Simulation summary

LDA gives In-doped polar orthorhombic ZrO2 (Pca2₁) with In on 6.25% of cation sites and charge-compensating vacancies on 1.56% of O sites ((001) film at 0% biaxial strain, one quasi-random Zr30In2O63 cell) (remark: not checked against measurements) an εr^S (static, mean) of 24.3, an εzz^S (static, z along the film normal) of 26.3, an ε∞ (mean) of 5.44, an εa at fixed strain (static, long axis) of 20.8, a low-frequency dielectric constant along [010], clamped cell of 25.7 and a κ along the polar axis c (static, fixed strain) of 26.3.
PBEsol on rescaled r2SCAN geometries gives a free-standing 0.98 nm diameter [110] nanowire of RuAl [Pm-3m] (24 atoms per repeat, as Al12Ru12) a N(EF) of 0.818 states/(eV atom).